Simulation summary

Task: estimate the ωB97M(2) with measured sublimation enthalpies result for the reaction Ru(CH2CHCH2)2(cod)(g) + 3/2 CH3OH(g) → Ru(s) + 14/3 CH3CHCH2(g) + 3/2 CO(g) (cod: 1,5-cyclooctadiene) (remark: the same calculation in ωB97M-V missed its lab check).
Answer: 298 K reaction enthalpy 0.59 eV

Task: estimate the r2SCAN+rVV10 result for perovskite-type SrTiO3 in which calcium replaces 2 of the strontium atoms in 8 formula units (one quasi-random cell, stress-free, space group Pmm2, pseudocubic axes a ≤ b ≤ c) (remark: not checked against measurements).
Answer: unit cell parameter a 3.868 Å, b-axis lattice constant 3.872 Å, length of lattice vector c 3.902 Å and volume per formula unit 58.45 Å^3

Task: estimate the ωB97M-V//ωB97X-D3(BJ) result for gaseous Ta(OEt) (name: ethoxotantalum).
Answer: multiplicity of the most stable spin state 3

Task: estimate the transition-state theory on optB88-vdW//r2SCAN+rVV10 (no better than guessing on published processes) result for the initial uptake of dicarbonyl(methylcyclopentadienyl)(nitrosyl)molybdenum with no inhibitor on bare TiN(100) vs. amorphous Al2O3 (7.2 OH nm⁻²) (precursor at 10 Pa) (remark: r2SCAN+rVV10 missed its lab check on sticking probabilities; first steps on ideal surfaces, not a film's selectivity; one patch of a glass that a learned potential made; the slab has a lower form; this approach missed its lab check on selectivity; uptake on TiN(100) may be too high).
Answer: log₁₀ of the uptake selectivity ratio, TiN(100) over Al2O3, at 150 °C 7.7, log₁₀ of the uptake selectivity ratio, TiN(100) over Al2O3, at 250 °C 6.7 and log₁₀ of the uptake selectivity ratio, TiN(100) over Al2O3, at 350 °C 6.2

Q: What does HSE06 give for Heusler GaTiNi2 (r2SCAN structure) (remark: the lattice has imaginary phonons at 295 K in one or more functionals)?
A: The average Fermi velocity is 4.25 ×10⁵ m/s.

Task: estimate the HSE06 on r2SCAN geometries result for the Fd-3m germanium host with aluminum impurities at 3.12% occupancy of the Ge site (1.4×10²¹ cm⁻³) (periodic array of neutral dopants, at the undoped r2SCAN lattice, no spin-orbit coupling, conduction band edge taken at L) (remark: not checked against measurements).
Answer: E_VBM − E_F of the pure host at equal hole concentration with a homogeneous compensating background charge 0.492 eV

Q: What does r2SCAN give for a B(In) center in zinc-blende indium(III) arsenide [F-43m, #216] (neutral) (remark: the host's gap nearly or wholly closes in this functional)?
A: The k_stretch(B–As) for the 4 nearest As atoms is 3.5 eV/Å².

Q: What does scalar-relativistic PBE0 give for an isolated He⁰–Ti⁰ atom pair (lowest electronic state found, relative to the separate atoms) (remark: not checked against measurements)?
A: The interaction potential at an internuclear distance of 0.25 Å is 716.3 eV, the interaction potential at an internuclear distance of 0.3 Å is 485.3 eV, the interaction potential at an internuclear distance of 0.35 Å is 336.8 eV, the interaction potential at an internuclear distance of 0.4 Å is 239.3 eV, the interaction potential at an internuclear distance of 0.45 Å is 173.9 eV and the interaction potential at an internuclear distance of 0.5 Å is 129.3 eV.

Q: What does detailed balance with unit sticking on optB88-vdW//rev-vdW-DF2 give for the C2H6 adsorbate on the Si termination of TiSi(210) (axis convention b < c < a) (remark: the same calculation in rev-vdW-DF2 missed its lab check on binding energies)?
A: The log10 k_des(200 °C) in s⁻¹ is 11.1, the log10 k_des(300 °C) in s⁻¹ is 11.7 and the log10 k_des(400 °C) in s⁻¹ is 12.0.

Q: What does r2SCAN+rVV10 give for an N atom (in C9H17HfN2O3; bonded to 2 C and Hf, and to Hf of the surface; one of 2 alike) of the adsorbed product of the step O-Hf(C5H5)(NMe2)2* + O3 → O-Hf(C5H5)(NMe2)(NMeCH2-OOOH)* (earlier: HfCp(NMe2)3 binds at O-H and loses NMe2 as HNMe2) on monoclinic HfO2(-111) hydroxylated to 2.3 bridged and 2.3 terminal OH groups/nm² (coverage 0.76 per nm²) (remark: the product may have lower forms)?
A: The N–C bond length is 1.47 Å, the N–Hf bond length is 2.20 Å, the r(N_ads–Hf_surf) is 2.38 Å and the z coordinate relative to the highest non-hydrogen atom of the slab without adsorbate is 0.6 Å.

Q: What does ωB97M-V//r2SCAN+rVV10 give for AlMe3 adsorbed on Si0.5Ge0.5(100)-(2×1), with one Cl on each dimer atom (coverage 0.82 per nm², reacted: split into AlC2H6Cl (with Cl from the surface, on Cl) and CH3 (on Si), 1 Al-C bond opened) (remark: not checked against measurements; one random arrangement of the alloy; counts from the monomer, though the vapour can be largely dimers; other products may be lower)?
A: The reactive adsorption energy E_ads vs. gas-phase adsorbate (more negative = stronger binding) is -1.76 eV.

Task: estimate the PBE0-D3(BJ)//ωB97X-D3(BJ) result for the gas-phase ion-pair formation e⁻ + InMe2(CH2Ph) → InMe2⁺ + CH2Ph⁻ + e⁻ (remark: not checked against measurements).
Answer: thermochemical threshold at 0 K 7.13 eV